DFT results

According to DFT (r2SCAN), FeCo4Zn (Cmmm, orthorhombic) has an unscreened plasma frequency of 6.39 eV, a Fermi velocity vF (rms) of 5.02 ×10⁵ m/s, a λ × ρ0 of 9.13 ×10⁻¹⁶ Ω m², a minimum plasma frequency of 6.30 eV, a ħω_p (max) of 6.58 eV and a resistivity scaling figure of merit ρλ for the best axis of 8.02 ×10⁻¹⁶ Ω m².
At the DFT (r2SCAN) level, ScVZn4 (F-43m, cubic) shows an unscreened plasma frequency of 4.24 eV, a Fermi velocity vF (rms) of 5.75 ×10⁵ m/s, a λ × ρ0 of 16.6 ×10⁻¹⁶ Ω m² and a current spin polarization of -61 %.
At the DFT (r2SCAN) level, Sr2PtSi3 (P6/mmm, hexagonal) shows an unscreened plasma frequency of 3.07 eV, a Fermi velocity vF (rms) of 4.39 ×10⁵ m/s, a λ × ρ0 of 26.0 ×10⁻¹⁶ Ω m², a minimum plasma frequency of 2.48 eV, a ħω_p (max) of 3.32 eV and a resistivity scaling figure of merit ρλ for the best axis of 23.7 ×10⁻¹⁶ Ω m².
At the DFT (r2SCAN) level, SrPtCd (Pnma, orthorhombic) shows an unscreened plasma frequency of 3.98 eV, a Fermi velocity vF (rms) of 6.55 ×10⁵ m/s, a λ × ρ0 of 21.3 ×10⁻¹⁶ Ω m², a minimum plasma frequency of 3.77 eV, a ħω_p (max) of 4.29 eV and a resistivity scaling figure of merit ρλ for the best axis of 18.8 ×10⁻¹⁶ Ω m².
At the DFT (r2SCAN) level, Y3RhSn3 (C2/m, monoclinic) shows an unscreened plasma frequency of 2.45 eV, a Fermi velocity vF (rms) of 3.19 ×10⁵ m/s, a λ × ρ0 of 28.2 ×10⁻¹⁶ Ω m², a minimum plasma frequency of 1.82 eV, a ħω_p (max) of 2.74 eV and a resistivity scaling figure of merit ρλ for the best axis of 22.3 ×10⁻¹⁶ Ω m².
According to DFT (r2SCAN), BaRh2Ge2 (Fddd, orthorhombic) has an unscreened plasma frequency of 3.13 eV, a Fermi velocity vF (rms) of 3.94 ×10⁵ m/s, a λ × ρ0 of 21.2 ×10⁻¹⁶ Ω m², a minimum plasma frequency of 2.52 eV, a ħω_p (max) of 3.49 eV and a resistivity scaling figure of merit ρλ for the best axis of 17.8 ×10⁻¹⁶ Ω m².
According to DFT (r2SCAN), Sr8Rh3RuO16 (I-4) has an unscreened plasma frequency of 1.52 eV, a Fermi velocity vF (rms) of 2.14 ×10⁵ m/s, a λ × ρ0 of 53.6 ×10⁻¹⁶ Ω m², a minimum plasma frequency of 0.08 eV, a ħω_p (max) of 1.86 eV and a resistivity scaling figure of merit ρλ for the best axis of 35.8 ×10⁻¹⁶ Ω m².
According to DFT (r2SCAN), La5SnGe2 (I4/mcm, tetragonal) has an unscreened plasma frequency of 1.44 eV, a Fermi velocity vF (rms) of 1.77 ×10⁵ m/s, a λ × ρ0 of 45.9 ×10⁻¹⁶ Ω m², a minimum plasma frequency of 1.26 eV, a ħω_p (max) of 1.53 eV and a resistivity scaling figure of merit ρλ for the best axis of 42.5 ×10⁻¹⁶ Ω m².
At the DFT (r2SCAN) level, SrNiGe3 (I4mm, tetragonal) shows an unscreened plasma frequency of 4.73 eV, a Fermi velocity vF (rms) of 6.86 ×10⁵ m/s, a λ × ρ0 of 16.1 ×10⁻¹⁶ Ω m², a minimum plasma frequency of 4.08 eV, a ħω_p (max) of 5.03 eV and a resistivity scaling figure of merit ρλ for the best axis of 14.7 ×10⁻¹⁶ Ω m².
At the DFT (r2SCAN) level, MgRh3Si7 (R-3c, rhombohedral) shows an unscreened plasma frequency of 2.93 eV, a Fermi velocity vF (rms) of 4.46 ×10⁵ m/s, a λ × ρ0 of 27.5 ×10⁻¹⁶ Ω m², a minimum plasma frequency of 2.87 eV, a ħω_p (max) of 3.04 eV and a resistivity scaling figure of merit ρλ for the best axis of 26.4 ×10⁻¹⁶ Ω m².
According to DFT (r2SCAN), Sc3Ru2PdIn3 (P-62m, hexagonal) has an unscreened plasma frequency of 3.30 eV, a Fermi velocity vF (rms) of 3.00 ×10⁵ m/s, a λ × ρ0 of 15.7 ×10⁻¹⁶ Ω m², a minimum plasma frequency of 2.93 eV, a ħω_p (max) of 3.93 eV and a resistivity scaling figure of merit ρλ for the best axis of 12.2 ×10⁻¹⁶ Ω m².
At the DFT (r2SCAN) level, LaSc5In4 (P4/mmm, tetragonal) shows an unscreened plasma frequency of 2.87 eV, a Fermi velocity vF (rms) of 4.06 ×10⁵ m/s, a λ × ρ0 of 27.5 ×10⁻¹⁶ Ω m², a minimum plasma frequency of 1.56 eV, a ħω_p (max) of 3.33 eV and a resistivity scaling figure of merit ρλ for the best axis of 21.7 ×10⁻¹⁶ Ω m².
According to DFT (r2SCAN), Pd8Cu2Au3 (P2/m, monoclinic) has an unscreened plasma frequency of 3.56 eV, a Fermi velocity vF (rms) of 2.76 ×10⁵ m/s, a λ × ρ0 of 13.6 ×10⁻¹⁶ Ω m², a minimum plasma frequency of 2.99 eV, a ħω_p (max) of 3.97 eV and a resistivity scaling figure of merit ρλ for the best axis of 10.4 ×10⁻¹⁶ Ω m².
According to DFT (r2SCAN), BaNiGa (P2_13, cubic) has an unscreened plasma frequency of 2.86 eV, a Fermi velocity vF (rms) of 3.35 ×10⁵ m/s and a λ × ρ0 of 21.5 ×10⁻¹⁶ Ω m².
At the DFT (r2SCAN) level, Y2NiZn2 (C2/m, monoclinic) shows an unscreened plasma frequency of 3.43 eV, a Fermi velocity vF (rms) of 3.57 ×10⁵ m/s, a λ × ρ0 of 16.4 ×10⁻¹⁶ Ω m², a minimum plasma frequency of 2.56 eV, a ħω_p (max) of 4.40 eV and a resistivity scaling figure of merit ρλ for the best axis of 10.9 ×10⁻¹⁶ Ω m².
At the DFT (r2SCAN) level, Sc4W2Zn3C3 (C2/c, monoclinic) shows an unscreened plasma frequency of 2.06 eV, a Fermi velocity vF (rms) of 2.36 ×10⁵ m/s, a λ × ρ0 of 29.7 ×10⁻¹⁶ Ω m², a minimum plasma frequency of 1.93 eV, a ħω_p (max) of 2.25 eV and a resistivity scaling figure of merit ρλ for the best axis of 24.4 ×10⁻¹⁶ Ω m².
At the DFT (r2SCAN) level, BaRhPdSn2 (I-4m2) shows an unscreened plasma frequency of 4.49 eV, a Fermi velocity vF (rms) of 5.56 ×10⁵ m/s, a λ × ρ0 of 14.3 ×10⁻¹⁶ Ω m², a minimum plasma frequency of 3.84 eV, a ħω_p (max) of 4.78 eV and a resistivity scaling figure of merit ρλ for the best axis of 11.7 ×10⁻¹⁶ Ω m².
According to DFT (r2SCAN), SrPt4Si4 (I422, tetragonal) has an unscreened plasma frequency of 2.50 eV, a Fermi velocity vF (rms) of 5.63 ×10⁵ m/s, a λ × ρ0 of 46.4 ×10⁻¹⁶ Ω m², a minimum plasma frequency of 2.35 eV, a ħω_p (max) of 2.57 eV and a resistivity scaling figure of merit ρλ for the best axis of 44.5 ×10⁻¹⁶ Ω m².
According to DFT (r2SCAN), Ba2SrGa2 (P-3m1, trigonal) has an unscreened plasma frequency of 0.92 eV, a Fermi velocity vF (rms) of 2.75 ×10⁵ m/s, a λ × ρ0 of 188 ×10⁻¹⁶ Ω m², a minimum plasma frequency of 0.81 eV, a ħω_p (max) of 0.98 eV and a resistivity scaling figure of merit ρλ for the best axis of 167 ×10⁻¹⁶ Ω m².
According to DFT (r2SCAN), Ti3W3B4 (Amm2, orthorhombic) has an unscreened plasma frequency of 3.95 eV, a Fermi velocity vF (rms) of 4.66 ×10⁵ m/s, a λ × ρ0 of 15.4 ×10⁻¹⁶ Ω m², a minimum plasma frequency of 3.05 eV, a ħω_p (max) of 5.25 eV and a resistivity scaling figure of merit ρλ for the best axis of 8.96 ×10⁻¹⁶ Ω m².
At the DFT (r2SCAN) level, NiRuZnGe (Pmmm, orthorhombic) shows an unscreened plasma frequency of 4.72 eV, a Fermi velocity vF (rms) of 5.29 ×10⁵ m/s, a λ × ρ0 of 13.6 ×10⁻¹⁶ Ω m², a minimum plasma frequency of 3.93 eV, a ħω_p (max) of 5.37 eV and a resistivity scaling figure of merit ρλ for the best axis of 11.8 ×10⁻¹⁶ Ω m².
According to DFT (r2SCAN), MoCoGe (Pnma, orthorhombic) has an unscreened plasma frequency of 1.93 eV, a Fermi velocity vF (rms) of 2.01 ×10⁵ m/s, a λ × ρ0 of 28.6 ×10⁻¹⁶ Ω m², a minimum plasma frequency of 1.85 eV, a ħω_p (max) of 1.98 eV and a resistivity scaling figure of merit ρλ for the best axis of 27.5 ×10⁻¹⁶ Ω m².
According to DFT (r2SCAN), BaAg3Si (I4mm) has an unscreened plasma frequency of 3.39 eV, a Fermi velocity vF (rms) of 5.52 ×10⁵ m/s, a λ × ρ0 of 25.8 ×10⁻¹⁶ Ω m², a minimum plasma frequency of 3.20 eV, a ħω_p (max) of 3.74 eV and a resistivity scaling figure of merit ρλ for the best axis of 23.2 ×10⁻¹⁶ Ω m².
At the DFT (r2SCAN) level, Sr3Au4Zn4 (Immm, orthorhombic) shows an unscreened plasma frequency of 4.56 eV, a Fermi velocity vF (rms) of 6.14 ×10⁵ m/s, a λ × ρ0 of 15.6 ×10⁻¹⁶ Ω m², a minimum plasma frequency of 4.26 eV, a ħω_p (max) of 5.02 eV and a resistivity scaling figure of merit ρλ for the best axis of 12.9 ×10⁻¹⁶ Ω m².
At the r2SCAN+rVV10 level, AuGeTe3 (C2/m, monoclinic) shows an unscreened plasma frequency of 2.50 eV, a Fermi velocity vF (rms) of 5.07 ×10⁵ m/s, a λ × ρ0 of 42.1 ×10⁻¹⁶ Ω m², a minimum plasma frequency of 1.12 eV, a ħω_p (max) of 3.17 eV and a resistivity scaling figure of merit ρλ for the best axis of 28.6 ×10⁻¹⁶ Ω m².
According to DFT (r2SCAN), Ti5Pd6Al (Immm, orthorhombic) has an unscreened plasma frequency of 2.99 eV, a Fermi velocity vF (rms) of 2.59 ×10⁵ m/s, a λ × ρ0 of 16.5 ×10⁻¹⁶ Ω m², a minimum plasma frequency of 2.60 eV, a ħω_p (max) of 3.25 eV and a resistivity scaling figure of merit ρλ for the best axis of 14.0 ×10⁻¹⁶ Ω m².
At the DFT (r2SCAN) level, PdAs2 (Pa-3) shows an unscreened plasma frequency of 2.00 eV, a Fermi velocity vF (rms) of 4.36 ×10⁵ m/s and a λ × ρ0 of 59.3 ×10⁻¹⁶ Ω m².
At the r2SCAN+rVV10 level, Ba2Pt4BiSb3 (P-4m2) shows an unscreened plasma frequency of 3.84 eV, a Fermi velocity vF (rms) of 5.42 ×10⁵ m/s, a λ × ρ0 of 20.4 ×10⁻¹⁶ Ω m², a minimum plasma frequency of 2.39 eV, a ħω_p (max) of 4.39 eV and a resistivity scaling figure of merit ρλ for the best axis of 15.3 ×10⁻¹⁶ Ω m².
At the DFT (r2SCAN) level, LaMg2Pt4Al (R-3m, rhombohedral) shows an unscreened plasma frequency of 4.36 eV, a Fermi velocity vF (rms) of 5.67 ×10⁵ m/s, a λ × ρ0 of 16.4 ×10⁻¹⁶ Ω m², a minimum plasma frequency of 3.58 eV, a ħω_p (max) of 4.70 eV and a resistivity scaling figure of merit ρλ for the best axis of 14.4 ×10⁻¹⁶ Ω m².
According to DFT (r2SCAN), MgPd4Zn2Sn (P4/mmm, tetragonal) has an unscreened plasma frequency of 6.74 eV, a Fermi velocity vF (rms) of 8.72 ×10⁵ m/s, a λ × ρ0 of 9.74 ×10⁻¹⁶ Ω m², a minimum plasma frequency of 6.07 eV, a ħω_p (max) of 7.05 eV and a resistivity scaling figure of merit ρλ for the best axis of 9.05 ×10⁻¹⁶ Ω m².
According to DFT (r2SCAN), Zr4FeRu3 (P4/mmm) has an unscreened plasma frequency of 3.67 eV, a Fermi velocity vF (rms) of 4.91 ×10⁵ m/s, a λ × ρ0 of 20.0 ×10⁻¹⁶ Ω m², a minimum plasma frequency of 2.73 eV, a ħω_p (max) of 4.05 eV and a resistivity scaling figure of merit ρλ for the best axis of 16.4 ×10⁻¹⁶ Ω m².
At the DFT (r2SCAN) level, PdPt6B3 (P1) shows an unscreened plasma frequency of 3.32 eV, a Fermi velocity vF (rms) of 3.95 ×10⁵ m/s, a λ × ρ0 of 19.4 ×10⁻¹⁶ Ω m², a minimum plasma frequency of 2.95 eV, a ħω_p (max) of 3.67 eV and a resistivity scaling figure of merit ρλ for the best axis of 16.9 ×10⁻¹⁶ Ω m².